Pm-3m SrHg(110) on Fd-3m CoAl2O4(110) was studied in r²SCAN+rVV10 (remark: this method failed a lab check: work of separation), where its ideal work of separation (W_sep) equals 1.24 J m-2. Within r²SCAN+rVV10, V₃Sb(110) on FeCo(110) is found to have an ideal work of separation (W_sep) of 4.98 J m-2, a shortest interfacial contact distance of 2.27 Å and a Φ(V₃Sb) − Φ(FeCo) of -1.16 eV. Within r²SCAN+rVV10, HfSi(210) on Y₂Si₂O₇(110) (remark: this method failed a lab check: work of separation) is found to have an ideal work of separation (W_sep) of 1.12 J m-2. Within r²SCAN+rVV10, Fm-3m NbN(100) on I4/mmm K2MgH4(001) (remark: this method failed a lab check: work of separation) is found to have an ideal work of separation (W_sep) of 0.48 J m-2. Within r²SCAN+rVV10, I4/mmm TiAl3(001) on C2221 BaNb2O6(021) (remark: this method failed a lab check: work of separation) is found to have an ideal work of separation (W_sep) of 1.06 J m-2. TbMg(111) on ScBO₃(10-11) was studied in r²SCAN+rVV10 (remark: this method failed a lab check: work of separation), where its ideal work of separation (W_sep) equals 1.45 J m-2. NdMg₂(110) on La₂Zr₂O₇(110) was studied in r²SCAN+rVV10 (remark: this method failed a lab check: work of separation), where its ideal work of separation (W_sep) equals 1.01 J m-2. Within r²SCAN+rVV10, Co₂FeAl(111) on BaSe(100) (remark: this method failed a lab check: work of separation) is found to have an ideal work of separation (W_sep) of 1.06 J m-2. Within r²SCAN+rVV10, KAuO₂(011) on TbNiSb(110) is found to have an ideal work of separation (W_sep) of 1.72 J m-2, a shortest interfacial contact distance of 2.08 Å and an interface dipole of 0.33 eV. P21/c HfO2(10-1) on R-3m RbTbSe2(10-11) was studied in r²SCAN+rVV10, where its ideal work of separation (W_sep) equals 0.89 J m-2, its shortest interfacial contact distance equals 2.25 Å and its interface dipole equals 1.15 eV. In₄Sn₃O₁₂(001) on As₂Te₃(001) was studied in r²SCAN+rVV10, where its ideal work of separation (W_sep) equals 0.65 J m-2, its shortest interfacial contact distance equals 1.79 Å and its interface dipole equals 0.46 eV. Within r²SCAN+rVV10, HgCdTe₂(100) [zincblende (110)] on CdZnTe₂(100) [zincblende (110)], coincidence cell 3 is found to have an ideal work of adhesion of 0.78 J m-2, a shortest interfacial contact distance of 2.63 Å and an interface dipole of -0.23 eV. Within r²SCAN+rVV10, R-3c NdAlO3(10-14) on F-43m CdSe(110) is found to have an ideal work of separation (W_sep) of 0.78 J m-2, a shortest interfacial contact distance of 2.22 Å and an interface dipole of -0.26 eV. Within r²SCAN+rVV10, P63/mmc Ru(10-11) on Cm ScAl3N4(010) [wurtzite (11-20)] (remark: this method failed a lab check: work of separation) is found to have an ideal work of separation (W_sep) of 2.60 J m-2. Within r²SCAN+rVV10, Nb(110) on a LaAlO₃(10−14) substrate (remark: this method failed a lab check: a work of adhesion's change between two substrates) is found to have a separation work of 1.98 J m-2, a work of adhesion Wad (at most 2γ_metal) of 1.98 J m-2 and an equilibrium contact angle of 102 degrees. Cu(111) on Ti-ended Ti3AlC2(0001) (312 MAX structure) was studied in r²SCAN+rVV10, where its separation work equals 4.20 J m-2, its work of adhesion Wad (at most 2γ_metal) equals 3.71 J m-2, its equilibrium contact angle equals 0 degrees and its interfacial distance equals 2.30 Å.